the vapor-phase conversion of Co(CH2CHCH2)(CO)3 and BCl3 into CoCl(CO)3 and BCl2CH2CHCH2 by exchange of ligands was studied in ωB97M-V on a saddle from the learned potential OrbMol-v2 (remark: not checked against measurements; DFT didn't confirm this saddle), where its electronic energy of the transition state with respect to the separated reactants, triplet pathway equals 82.7 kJ mol⁻¹.
Within RPBE//r2SCAN+rVV10, the reaction Zr(NMe2)3* + F* + HNMe2(g) → Zr(NMe2)4* + HF(g) at the added Zr atom (originally bonded to 6 F) on β-ZrF4(100) with one added ZrF4 unit (1.54 nm² cell) (remark: not checked against measurements; a state may be metastable) is found to have a reaction energy ΔE for taking up the ligand of 2.06 eV.
Within ωB97M-V//ωB97X-D3(BJ), hmds⁻ formation by dissociative electron attachment to gas-phase TeH(hmds), with neutral TeH as co-fragment (hmds: bis(trimethylsilyl)amido) (remark: not checked against measurements) is found to have a thermochemical reaction threshold ΔE(0 K) of -0.33 eV.
Within HISS, an interstitial O defect in the near-interface region of a SiO2/4H-SiC(11-20) stack (d = 0.6 Å from interface 1 into a-SiO2, bonding: 2 Si (q = +2), 2 Si (q = -2)) (remark: one site in one model; a metastable level in HSE06; its rebonding leaves an atom further out short of a bond; not converged with the cell's size; its depth differs with its charge; the same calculation in HSE06 missed its lab check) is found to have an ε(-1/-2) − E_VBM, 4H-SiC of 2.55 eV.